Calculated properties

We ran hybrid DFT (HSE06) on a defect pair of hydrogen in an interstitial position and selenium at a substitutional site in Si-I (charge 0, spin 1/2, about C3v symmetry, nucleus: Si with 1 H at 1.53 Å and 3 Si at 2.33 Å, 4.59 Å from the atom with the most spin) (remark: the cell is far too small for this state; the isotropic part lacks core polarization) and found that its smallest-magnitude principal value of the ²⁹Si hyperfine tensor is -32.2 MHz, its intermediate-magnitude principal value of the ²⁹Si hyperfine tensor is -32.2 MHz and its largest-magnitude principal value of the ²⁹Si hyperfine tensor is -32.3 MHz.
When a defect pair of a substitutional silicon impurity at the aluminum site and a substitutional lithium impurity at the aluminum site in w-AlN (charge 0, spin 1/2, about C1 symmetry, nucleus: Si with 4 N at 1.71 to 1.80 Å, part of the defect, 3.78 Å from the atom with the most spin) is calculated with hybrid DFT (HSE06) (remark: the isotropic part lacks core polarization), the smallest-magnitude principal value of the ²⁹Si hyperfine tensor is 0.52 MHz, the intermediate-magnitude principal value of the ²⁹Si hyperfine tensor is 1.26 MHz and the largest-magnitude principal value of the ²⁹Si hyperfine tensor is 1.29 MHz.
When rhodium in an interstitial position in β-Si3N4 (charge 0, spin 1/2, about C1 symmetry, nucleus: Si with 4 N at 1.73 to 1.75 Å, 3.18 Å from the atom with the most spin) is calculated with hybrid DFT (HSE06) (remark: the isotropic part lacks core polarization), the smallest-magnitude principal value of the ²⁹Si hyperfine tensor is 1.18 MHz, the intermediate-magnitude principal value of the ²⁹Si hyperfine tensor is 2.35 MHz and the largest-magnitude principal value of the ²⁹Si hyperfine tensor is 2.52 MHz.
When a defect pair of a substitutional phosphorus impurity at the carbon site and a substitutional fluorine impurity at the carbon site in 4H-SiC (4H polytype, charge +1, spin 1/2, on the quasi-cubic site of C and the quasi-cubic site of C, about C1 symmetry, nucleus: Si with 4 C at 1.87 to 1.90 Å, 2.98 Å from the atom with the most spin) is calculated with hybrid DFT (HSE06) (remark: the isotropic part lacks core polarization), the smallest-magnitude principal value of the ²⁹Si hyperfine tensor is -21.5 MHz, the intermediate-magnitude principal value of the ²⁹Si hyperfine tensor is -22.2 MHz and the largest-magnitude principal value of the ²⁹Si hyperfine tensor is -25.2 MHz.
We ran hybrid DFT (HSE06) on C on B's site next to Si on B's site in h-BN in P63/mmc (at the measured lattice, charge +1, spin 1/2, about C1 symmetry, nucleus: Si with 3 N at 1.68 to 1.74 Å, part of the defect and with the most spin) (remark: the isotropic part lacks core polarization) and found that its smallest-magnitude principal value of the ²⁹Si hyperfine tensor is -852 MHz, its intermediate-magnitude principal value of the ²⁹Si hyperfine tensor is -853 MHz and its largest-magnitude principal value of the ²⁹Si hyperfine tensor is -1038 MHz.
We ran hybrid DFT (HSE06) on a defect pair of a substitutional silicon impurity at the zirconium site and a substitutional silicon impurity at the zirconium site in monoclinic ZrO2 (charge +1, spin 1/2, about C1 symmetry, nucleus: Si with 6 O at 1.77 to 1.90 Å, part of the defect, 5.01 Å from the atom with the most spin) (remark: the isotropic part lacks core polarization) and found that its smallest-magnitude principal value of the ²⁹Si hyperfine tensor is 0.01 MHz, its intermediate-magnitude principal value of the ²⁹Si hyperfine tensor is 0.03 MHz and its largest-magnitude principal value of the ²⁹Si hyperfine tensor is -0.68 MHz.
We ran hybrid DFT (HSE06) on a substitutional lanthanum impurity at the hafnium site in hafnon (HfSiO4) (charge +1, spin 1, about C1 symmetry, nucleus: Si with 4 O at 1.60 to 1.65 Å, 1.65 Å from the atom with the most spin, mean of 2 alike) (remark: the defect's images may have set the spin's place; the isotropic part lacks core polarization) and found that its smallest-magnitude principal value of the ²⁹Si hyperfine tensor is 11.6 MHz, its intermediate-magnitude principal value of the ²⁹Si hyperfine tensor is 12.8 MHz and its largest-magnitude principal value of the ²⁹Si hyperfine tensor is 13.2 MHz.
When Ag on Si's site in zinc-blende SiGe in F-43m (an ordered alloy, charge -2, spin 1/2, about C1 symmetry, nucleus: Si with 4 Ge at 2.39 to 2.41 Å, 2.39 Å from the atom with the most spin) is calculated with hybrid DFT (HSE06) (remark: the isotropic part lacks core polarization), the smallest-magnitude principal value of the ²⁹Si hyperfine tensor is -7.49 MHz, the intermediate-magnitude principal value of the ²⁹Si hyperfine tensor is -9.07 MHz and the largest-magnitude principal value of the ²⁹Si hyperfine tensor is -17.7 MHz.
When a substitutional cadmium impurity at the silicon site in quartz (SiO2) in P3221, trigonal (charge +1, spin 3/2, about C1 symmetry, nucleus: Si with 4 O at 1.60 to 1.67 Å, 1.67 Å from the atom with the most spin) is calculated with hybrid DFT (HSE06) (remark: a lower, rearranged state exists; the isotropic part lacks core polarization), the smallest-magnitude principal value of the ²⁹Si hyperfine tensor is 10.5 MHz, the intermediate-magnitude principal value of the ²⁹Si hyperfine tensor is 11.3 MHz and the largest-magnitude principal value of the ²⁹Si hyperfine tensor is 12.3 MHz.
When a defect pair of a substitutional fluorine impurity at the oxygen site and a substitutional aluminum impurity at the silicon site in Si2N2O in Cmc21, orthorhombic (charge -1, spin 1/2, about C1 symmetry, nucleus: Si with 3 N at 1.75 to 1.78 Å and 1 F at 1.93 Å, with the most spin) is calculated with hybrid DFT (HSE06) (remark: this charge is never the stable one; the isotropic part lacks core polarization), the smallest-magnitude principal value of the ²⁹Si hyperfine tensor is -632 MHz, the intermediate-magnitude principal value of the ²⁹Si hyperfine tensor is -639 MHz and the largest-magnitude principal value of the ²⁹Si hyperfine tensor is -759 MHz.